DFT results

| crystal | case | method | remark | piezoelectric strain constant d33 [pm/V] | piezoelectric strain constant d31 [pm/V] | piezoelectric strain constant d15 [pm/V] | piezoelectric strain coefficient d33,f of a laterally clamped film, along c [pm/V] |
|---|---|---|---|---|---|---|---|
| wurtzite AlN with Li on 16.7% of the cation sites and P on 16.7% of the cation sites | stress-free, one quasi-random Al32Li8P8N48 cell, single domain | DFT-LDA | the same calculation in r2SCAN+rVV10 missed its lab check; the gap is narrow, which makes responses unsure | 11.6 | -3.6 | -2.0 | 8.65 |